Q: What does r2SCAN+U give for Lu3NiO6 (Cmc21)?
A: The magnetic moment is 0.30 μB/atom.

Q: What does r2SCAN+rVV10 give for CaTiFe$_3$P$_3$ (calcium titanium iron phosphide) (P4/nmm, No. 129)?
A: The magnetic moment is 0.66 μB/atom.

Q: What does r2SCAN+U give for LiMo$_2$O$_4$ (lithium molybdenum oxide) (P4$_1$22, No. 91)?
A: The magnetic moment is 0.00 μB/atom.

Task: estimate the r2SCAN+rVV10 result for K$_4$BaP$_2$ (potassium barium phosphide) (R-3m, No. 166).
Answer: magnetic moment 0.00 μB/atom